Computed values

BH3 adsorbed on amorphous HfO2 with 6.7 OH per nm² (coverage 0.84 per nm², intact) was studied in rev-vdW-DF2//r2SCAN+rVV10 (remark: not checked against measurements; one small patch, and a learned potential made the glass), where its adsorption energy per half B₂H₆ molecule consumed, free B₂H₆ as reference equals -0.74 eV.
Within HSE06, freestanding 1T-SnSe₂ monolayer with one F adatom (remark: the same atoms are lower as another defect; such sites, shapes and spins missed their lab check) is found to have a Δz of F above the outermost atomic plane (q = +1) of 2.16 Å, a Bader charge of the F atom in charge state +1 of -0.74 e, a spin magnetic moment per supercell, charge state 0 of 1 μ_B, a d_NN(F–Sn), q = 0 of 2.01 Å, a Δz of F above the outermost atomic plane (q = 0) of 0.15 Å and a Bader charge of the F atom in charge state 0 of -0.75 e.
Randomly placed Ge atoms on Si sites in NiSi (space group Pnma) (3.1 per 100 lattice sites, or 6% of the Si sites, atoms at rest, averaged over directions) was studied in LDA + Kubo-Greenwood on PBEsol geometries (remark: not checked against measurements; the extrapolation to zero broadening is over 20% unsure; unreliable and perhaps mostly an artifact, as the method gives even the perfect crystal a sizable resistivity), where its electrical resistivity in the T → 0 limit equals 2.2 uOhm cm and its ρ_res/c (c = defect concentration) equals 0.70 μΩ cm per % of sites.
Within DD-r2SCAN, the gallium self-interstitial (Gaᵢ) in zinc-blende GaP (space group #216) (in its lowest form at each charge) (remark: not checked against measurements) is found to have a charge-state +2 relaxation volume, Fermi level pinned to the valence band edge of 21.8 Å^3, a relaxation volume at charge +2, Fermi level at the bottom of the conduction band of 16.1 Å^3, a strain derivative of the defect formation energy, dE_f/dε, for biaxial tension in the (001) plane, q = +2, E_F at the VBM of -141 meV/% and a first derivative of the defect formation energy with respect to tensile strain, [110] uniaxial stress, q = +2, Fermi level pinned at the top of the valence band of -69 meV/%.
Within HSE06 (relaxed in HSE06), N-doped amorphous In-Ga-O (one N_O, In:Ga = 1:2) (at an O site originally bonded to Ga at 1.86 Å, Ga at 1.87 Å, Ga at 2.06 Å) (remark: a learned potential made the glass; not checked against measurements, and a related check on crystals missed; the RPA puts such levels lower in energy; one site in one model) is found to have a (+1/-1) defect level below the bottom of the conduction band of 1.13 eV.
Within B2GP-PLYP-D3(BJ)//ωB97X-D3(BJ), the gas-phase ion-pair formation e⁻ + W(iPr)Cl5 → WCl5⁻ + iPr⁺ + e⁻ (remark: not checked against measurements) is found to have a thermochemical onset at 0 K of 5.09 eV.
Si3H8 adsorbed on Si-terminated TaSi2(10-12) precovered with 6.5 I per nm² (1.53 nm² cell) was studied in optB88-vdW//rev-vdW-DF2 (remark: the search may have missed a lower arrangement of the layer; a rough estimate, and no saddle), where its E_barrier for adlayer penetration, from the gas phase equals 1.39 eV.
A Ga atom (neighbours O at 1.82, 1.85 and 1.89 Å; nearest metal Zn at 2.71 Å; 1.74 Å from the defect) with the most spin in its sphere at an O vacancy (charge +1; the missing O was bonded to 1 In, 1 Ga and 1 Zn; nearest metals Ga at 1.7 Å, In at 2.2 Å, Zn at 3.0 Å, Zn at 3.4 Å and Zn at 3.8 Å) in amorphous InGaZnO4 of low density (5.24 g/cm³) was studied in HSE06 on r2SCAN geometries (remark: not checked against measurements; a learned potential made the glass; this method's Ga and In couplings were 30 to 70% too small in two measured radicals; the isotropic part lacks core polarization; this form is never the stable one in HSE06), where its Ga-69 isotropic HFCC equals 1735 MHz, its ⁶⁹Ga hyperfine tensor principal component with the smallest absolute value equals 1660 MHz, its principal ⁶⁹Ga HFCC (middle in magnitude) equals 1664 MHz and its largest-magnitude principal value of the ⁶⁹Ga hyperfine tensor equals 1881 MHz.
MoCl₅ adsorbate on a hydroxylated TiO₂(001) anatase surface with a terminal OH coverage of 4.7 per nm² (coverage 0.78 per nm², intact) was studied in r2SCAN+rVV10 (remark: the real surface's reconstruction is left out), where its Q_Bader(adsorbate), net equals -0.11 e, its adsorption-induced change in vacuum level, ΔE_vac equals 0.34 eV and its size of the Hirshfeld-partitioned spin moment on the adsorbed species equals 0.98 μ_B.
single Pt adatom on a free-standing h-BN monolayer containing a single N vacancy (where it lands from below) was studied in r2SCAN+rVV10, where its Bader charge on the Pt atom equals -1.25 e, its Hirshfeld spin moment of Pt equals 0.64 μ_B, its net magnetic moment (spin) equals 1 μ_B and its shortest Pt-B distance equals 2.00 Å.
Within scalar-relativistic ωB97M-V, the V–Re pair (neutral atoms, isolated) (lowest electronic state found, relative to the separate atoms) (remark: not checked against measurements) is found to have a V(r = 0.3 Å) of 9600.9 eV, a V(r = 0.35 Å) of 6403.7 eV, a V(r = 0.4 Å) of 4362.4 eV, a V(r = 0.45 Å) of 3043.1 eV, a V(r = 0.5 Å) of 2180.1 eV and a V(r = 0.6 Å) of 1186.8 eV.
A platinum substitutional on silicon (PtSi) in α-quartz SiO₂ (charge 0, spin 1, about C2 symmetry, nucleus: Si with 4 O at 1.61 to 1.63 Å, 3.17 Å from the atom with the most spin, mean of 2 alike) was studied in r2SCAN on HSE06 geometries (remark: the isotropic part lacks core polarization), where its isotropic ²⁹Si hyperfine parameter A_iso equals 5.43 MHz and its axial spin-dipolar term b of the ²⁹Si A-tensor (A∥ = a_iso + 2b) equals -0.31 MHz.
hexagonal 2H-WS₂ (P63/mmc) with W sites 4.17% occupied by Nb (7.7×10²⁰ dopants/cm³) (bulk layered crystal, periodic array of neutral dopants, at the undoped r2SCAN+rVV10 lattice, no spin-orbit coupling) was studied in LAK on r2SCAN+rVV10 geometries (remark: not checked against measurements), where its ΔE_V on doping (host-core aligned) equals 0.087 eV, its fraction of spectral weight preserved at the valence band edge equals 97 %, its Nb-projected weight of the valence-band edge equals 3.8 %, its change in CBM energy due to doping, with the host atom cores as reference equals 0.035 eV, its unfolded spectral weight of the conduction band minimum equals 97 % and its fraction of the conduction band edge state on niobium equals 1.0 %.
The (0001) I2 intrinsic stacking fault in GaN (space group #186) (with 2×10²⁰ free electrons per cm³) was studied in HSE06 on r2SCAN geometries (remark: not checked against measurements), where its fault energy per unit area equals 66.4 mJ/m².
Within transition-state theory on rev-vdW-DF2//r2SCAN+rVV10, bis(tert-butylimido)bis(dimethylamido)molybdenum adsorbed on a full inhibitor layer of pyridine (bound by pyridine → C5H4N* + ½ H2; 4.7 per nm²), less one molecule per cell, on bare W(110) (1.48 nm² cell) (remark: not checked against measurements; with estimated vibrations) is found to have an Arrhenius activation energy E_a,des for desorption of the intact molecule, T = 250 °C of 0.91 eV, a log10 of the rate coefficient for molecular desorption in s⁻¹ at 150 °C of 8.8, a log10 of the rate coefficient for molecular desorption in s⁻¹ at 250 °C of 10.9 and a log10 of the rate coefficient for molecular desorption in s⁻¹ at 350 °C of 12.3.
the Cl⁻ + TaF₃ dissociation channel of isolated TaF₃Cl⁻ was studied in ωB97M-V//ωB97X-D3(BJ) (remark: not checked against measurements), where its reaction energy for dissociation at 0 K equals 2.49 eV.